{"compound": "fully passivated Si(100)-2×1 with one NH2 on each dimer atom along one side of the row and one H on each along the other", "system": "band of the Si-N stretch of NH2 bonded to Si (mixed with the motion of the slab's own bonds; one mode per cell) at the reacting site before the step N-H* + SiMe3(NMe2) → N-SiMe3* + HNMe2, cell covering 1.2 square nanometres", "method": "rev-vdW-DF2", "harmonic wavenumber [1/cm]": 777}
{"compound": "aqueous oxidation of the Si-H bond of Si(OSiH3)3-H (a cluster model of silicon's native oxide) by H2O2 with F⁻", "system": "3 extra explicit H2O, preassociated etchant at 1 mol/L, multistep oxidation", "method": "ωB97M-V/C-PCM//B3LYP-D4", "remark": "this method missed its lab check", "ΔGRC relative to isolated reactants (T = 25 °C) [kJ mol⁻¹]": 38.1, "G(TS1) − G(separated reactants) for Si–O bond formation with H transfer at 25 °C [kJ mol⁻¹]": 51.7, "relative Gibbs energy of the intermediate adduct (25 °C, separated reactants taken as zero) [kJ mol⁻¹]": 42.6, "free energy of the product complex with respect to the isolated reactants at 25 °C [kJ mol⁻¹]": -420.0}
{"compound": "bare Al0.5Ga0.5As(110) surface", "system": "reaction Ga(CH3)3(g) → Ga(CH3)2* + CH3* (dissociative adsorption; Ga(CH3)2 goes to the As atom and CH3 to the Ga atom) at two bonded surface atoms (bare Ga and bare As), cell cross-section 1.36 nm² parallel to the surface", "method": "r²SCAN+rVV10", "remark": "one random arrangement of the alloy", "r(Ga-As), bond formed, in the product geometry [Å]": 2.42, "r(C-Ga), bond formed, in the product geometry [Å]": 1.97}
{"compound": "amorphous Al2O3 with 7.2 OH/nm²", "system": "reaction Mo(C6H6)2 → Mo(C6H6)* + C6H6 at a full inhibitor layer of bis(dimethylamino)dimethylsilane (bound by SiMe2(NMe2)2 + H* → SiC4H12N* + C2H7N; 1.8 per nm²), less one molecule per cell,, cell footprint 1.11 nm²", "method": "r²SCAN+rVV10", "remark": "not checked against measurements; a structure isn't fully relaxed; from a constrained structure, not a true saddle; one patch of a glass that a learned potential made; the slab has a lower form; the true top may be higher", "transition-state energy referenced to the reactants at infinite separation [eV]": -0.01, "shift of the transition-state energy by the inhibitor, inhibited less uninhibited surface, each at its best site [eV]": -0.93}
{"compound": "CCHCCHO* → CCHO* + CHC* on Mo(321)", "method": "harmonic transition-state theory on optB88-vdW//rev-vdW-DF2", "remark": "the same calculation in rev-vdW-DF2 missed its lab check on barriers", "log10 of the forward rate coefficient in s⁻¹ at 200 °C": 7.0, "log10 of the forward rate coefficient in s⁻¹ at 300 °C": 8.1, "log10 of the forward rate coefficient in s⁻¹ at 400 °C": 8.9, "log10(k_rev/s⁻¹) at 300 °C, per site at unit coverages": 1.9}
{"compound": "Yb-doped monoclinic HfO2 (P21/c) with Yb on 6.25% of cation sites and charge-compensating vacancies on 1.56% of O sites", "system": "zero pressure, one Hf30Yb2O63 SQS", "method": "DFT-PBEsol", "average clamped static dielectric constant": 17.9, "smallest principal component of the clamped static dielectric tensor": 14.9, "intermediate principal static dielectric constant (strain-clamped)": 18.6, "ε_max^S (static, largest principal value)": 20.3}
{"compound": "otherwise H-terminated 4H-SiC(000-1) with bilayer steps", "system": "reaction SiH3Cl(g) → SiH3* + Cl* (dissociative adsorption; SiH3 goes to the C atom and Cl to the Si atom) at an atom of a step's edge and a top atom bonded to it (bare Si and bare C), cell cross-section 2.62 nm² parallel to the surface", "method": "r²SCAN+rVV10", "ΔZPE_ads before reaction [eV]": 0.02, "ΔZPE of reaction (separated reactants → product) [eV]": 0.07}
{"compound": "gas-phase dissociative electron attachment e⁻ + SeH(NEtMe) → Se(NEtMe)⁻ + H", "method": "CCSD(T)//ωB97X-D3(BJ)", "remark": "not checked against measurements", "thermochemical threshold at 0 K [eV]": 1.22}
{"compound": "diamond-cubic Ge", "space_group": "Fd-3m", "system": "interstitial Mo", "method": "r²SCAN with HSE06 band edges", "remark": "a lower state may be missing; this method missed its lab check", "highest stable charge state [e]": 1, "lowest charge state that is stable [e]": 0.00}
{"compound": "gaseous Ta(NtBu)(NMe2)3⁺", "system": "doublet, cation of: (tert-butylimido)tris(dimethylamido)tantalum", "method": "ωB97X-D3(BJ)", "Hirshfeld atomic charge of Ta [e]": 0.74, "total Hirshfeld charge of the NC(CH₃)₃ imido fragment [e]": 0.03, "lowest Hirshfeld group charge among the N(CH3)2 ligands [e]": 0.04, "highest charge on one dimethylamino ligand from Hirshfeld population analysis [e]": 0.12, "Hirshfeld spin on Ta": -0.06, "Hirshfeld spin population (Nα − Nβ) of the tBuN moiety": 0.74}
{"compound": "CH3NCH* dissociation to CH3N* + CH* on Mo3Si(110)-Si", "method": "RPBE//rev-vdW-DF2", "Ea from the adsorbed reactant [eV]": 0.94}
{"compound": "polar orthorhombic (Pca21) ZrO2 with Ca on 3.12% of the cation sites and compensating vacancies on 1.56% of the O sites", "system": "(111) film at +2% biaxial strain, one quasi-random Zr31CaO63 cell, uniform polarization reversal through the tetragonal structure", "method": "DFT (LDA)", "remark": "not checked against measurements", "polarisation switching barrier [meV per formula unit]": 14.6, "energy difference between the reversed and initial states at fixed dopant positions [meV per formula unit]": 7.0, "spontaneous polarization Ps (half the switched charge along c) [μC/cm2]": 44.9}
{"compound": "zincblende gallium phosphide", "system": "Co atom occupying a Ga lattice site, lowest-energy structure taken separately for each charge", "method": "hybrid DFT (HSE06)", "remark": "not checked against measurements", "ΔE^f (q = 0, hydrostatic, ΔV/V0 = -1.5%) [meV]": -27, "ΔE^f (q = 0, hydrostatic, ΔV/V0 = +1.5%) [meV]": 23, "E_f(ε) − E_f(0) for charge state q = 0, biaxial strain ε = -2% in the (001) plane, most favorable orientation [meV]": -127, "E_f(ε) − E_f(0) for charge state q = 0, biaxial strain ε = +2% in the (001) plane, most favorable orientation [meV]": -71, "E_form(ε = -1%) − E_form(ε = 0), uniaxial σ ∥ [110], q = 0, lowest-energy orientation [meV]": -62, "E_form(ε = +1%) − E_form(ε = 0), uniaxial σ ∥ [110], q = 0, lowest-energy orientation [meV]": -14}
{"compound": "reaction of NH2OH, via its O atom, with the SiO2 cluster model SiF3-OSi(OH)3 that breaks the Si–O bond in aqueous solution", "system": "microsolvated by 3 extra waters, 1 mol/L etchant, associative route", "method": "LC-ωPBE-D3(BJ)/SMD//B3LYP-D4", "remark": "this method missed its lab check; the change with temperature is unreliable; a lower path may exist", "base-10 logarithm of the per-bond Eyring rate in s⁻¹ at 80 °C and an etchant concentration of 1 mol L⁻¹": 6.5}
{"compound": "SiC (polytype 3C, space group F-43m, dopant Te, Si-site dopant occupancy 3.12%, concentration 1.5×10²¹ cm⁻³)", "system": "ordered neutral dopants, r2SCAN lattice parameters of the pristine host, site symmetry -43m, spin-orbit coupling neglected", "method": "HSE06 on r²SCAN geometries", "remark": "not checked against measurements; another form is close in energy, and other methods may prefer it", "doping-induced valence band edge shift (aligned at the host cores) [eV]": -0.108, "band-unfolding weight of the VBM state [%]": 99, "atom-projected weight of Te at the valence band edge EV [%]": 0.9, "host-core-aligned shift of the conduction band minimum (CBM) with doping [eV]": -0.279, "conduction-band-edge spectral weight after doping [%]": 98, "Te contribution to the conduction band minimum [%]": 12}
{"compound": "amorphous InGaZnO4", "system": "O atom (bonded to 2 In, 1 Ga and 1 Zn; 2.82 Å from the defect) at an O vacancy (charge +2; the missing O was bonded to 2 Ga and 1 Zn; nearest metals Zn at 1.6 Å, Ga at 2.3 Å, Ga at 2.3 Å, Ga at 2.6 Å and Ga at 3.2 Å)", "method": "HSE06 on r²SCAN geometries", "remark": "such values missed their lab check; a learned potential made the glass", "¹⁷O NMR quadrupolar coupling parameter C_Q [MHz]": 1.31}
{"compound": "one Si atom replacing C in the vicinity of the SiO2/4H-SiC(11-20) interface", "system": "in 4H-SiC, 2.0 Å from interface 2, site coordinated by 4 Si", "method": "HISS", "remark": "one site in one model; the same calculation in HSE06 missed its lab check", "effective correlation energy U for defect charge q = 0 [eV]": 2.89}
{"compound": "a-Si3N4 surface bearing 4.3 NH2 groups and 4.3 NH groups per nm²", "system": "reaction NH2* + BuSH → SBu* + NH3 (BuSH = butanethiol), in-plane cell area 1.16 nm², pressure of the gas 10 Pa", "method": "transition-state theory on rev-vdW-DF2//r²SCAN+rVV10", "remark": "this method missed its lab check on sticking probabilities; its edge-sharing tetrahedra may be unusually reactive; one patch of a glass that a learned potential made; the slab has a lower form", "log₁₀ of the net reaction rate per surface site (s⁻¹) at 150 °C, side reactions ignored": -6.3, "log₁₀ of the net reaction rate per surface site (s⁻¹) at 250 °C, side reactions ignored": -5.4, "log₁₀ of the net reaction rate per surface site (s⁻¹) at 350 °C, side reactions ignored": -4.8, "log₁₀ of the net reaction rate per surface site (s⁻¹) at 450 °C, side reactions ignored": -4.3}
{"compound": "BaNi12B6", "space_group": "R-3m", "system": "r2SCAN structure", "method": "hybrid DFT (HSE06)", "ballistic-limit conductance per cross-sectional area, current crossing the (0001) plane [×10¹⁵ S/m²]": 0.373, "ballistic-limit conductance per cross-sectional area, current crossing the (10-10) plane [×10¹⁵ S/m²]": 0.458, "ballistic-limit conductance per cross-sectional area, current crossing the (11-20) plane [×10¹⁵ S/m²]": 0.452, "ballistic-limit conductance per cross-sectional area, current crossing the (10-11) plane [×10¹⁵ S/m²]": 0.411}
{"compound": "HfO2(-111) (monoclinic, hydroxylated, 2.3 terminal OH nm⁻² + 2.3 bridging OH nm⁻²)", "system": "surface Hf atom (bonded to 6 O, and to O of the adsorbate; 1.5 Å below the adsorbate-free surface's top heavy atom; one of 2 alike) beside intact adsorbed acetylacetone (enol), adsorption density 0.76 nm⁻²", "method": "r²SCAN+rVV10", "remark": "at best metastable, as a reacted form is lower; a bond of the surface opens", "Hf-O bond length (min) [Å]": 2.06, "d_max(Hf–O) [Å]": 2.23, "substrate–adsorbate bond distance d(Hf–O) [Å]": 2.09}
{"compound": "2×1 reconstruction of the clean Ge(001) surface", "system": "reaction N (adatom) + Ge (top layer) → N (top layer) + Ge (adatom) (an adatom's exchange into the top layer), cell cross-section 2.56 nm² parallel to the surface", "method": "transition-state theory on RPBE//r²SCAN+rVV10", "remark": "not checked against measurements; its electronic state is in doubt", "log10 of the rate constant in s⁻¹ from an intermediate at 300 °C": 10.7, "log10 of the rate constant in s⁻¹ from an intermediate at 400 °C": 11.0, "log10 of the rate constant in s⁻¹ from an intermediate at 500 °C": 11.2}
{"compound": "a-InGaO (In:Ga = 1:2)", "system": "O atom (of a hydroxyl; neighbours Ga at 1.89 Å (which has 4 O), Ga at 2.00 Å (5 O); H at 0.973 Å; 0.97 Å from the defect) at an O vacancy holding two H (charge +2; as one H on metal and a hydroxyl; the missing O was bonded to 4 Ga; nearest metals Ga at 1.8 Å, Ga at 2.0 Å, Ga at 2.2 Å, Ga at 2.2 Å and Ga at 3.3 Å)", "method": "DFT (r2SCAN)", "remark": "such values missed their lab check; a learned potential made the glass", "¹⁷O NMR quadrupolar coupling parameter C_Q [MHz]": 7.56, "electric field gradient asymmetry parameter": 0.60}
{"compound": "first transition state in the aqueous cleavage of the Si-Si bond of Si(GeH3)(SiH3)(OH)-SiH3 (a cluster model of SiGe) by OH⁻", "system": "3 further explicit waters, etchant at 1 mol/L, associative path; at this point: Si-O forms", "method": "ωB97M-V/SMD//B3LYP-D4", "Wiberg index of the scissile Si–Si bond to the leaving group": 0.95, "IAO charge on the central Si atom [e]": 0.63, "partial charge on the leaving silicon from intrinsic atomic orbital analysis [e]": 0.36, "bond order (Wiberg) of the nascent Si–O bond": 0.15}
{"compound": "aqueous conversion of [La(C6H5O7)(H2O)6] (tricapped trigonal prismatic, singlet, ligand bound by 3 carboxyl O, protonated at alcohol O) to [La(C6H5O7)(H2O)6] (tricapped trigonal prismatic, singlet, ligand bound by 1 alcohol OH and 2 carboxyl O, protonated at coordinated alcohol O)", "system": "ligand, in any protonation state: citrate", "method": "ωB97M-V/SMD//B3LYP-D4 with no outer waters", "remark": "not checked against measurements", "change in standard Gibbs free energy at 25 °C [kJ mol⁻¹]": -7.8}